Formula & Symmetry & System & Theory & Remark & Substitution energy [eV] \\
\hline
orthorhombic Sr2AuZn4Sn3 & C222 & Co substituting for Zn (Co_Zn) (site 2 of 3), 1 in 12 & r2SCAN+rVV10 & - & 0.63 \\
orthorhombic Pb6SnS7 & Immm & Cl substituting for S (Cl_S) (site 4 of 4), 1 in 14 & HSE06 hybrid DFT & doubtful: it includes the strain energy of another functional's geometry & 0.04 \\
stannite Cu2ZnGeSe4 & I-42m & Mn substituting for Zn, 1 in 4 & r2SCAN+rVV10 & - & -0.20 \\
monoclinic Y2NiGe6 & Pm & Hf substituting for Y (Hf_Y) (10-fold site), 1 in 8 & vdW-DF3-opt2 & doubtful: it includes the strain energy of another functional's geometry & 1.03 \\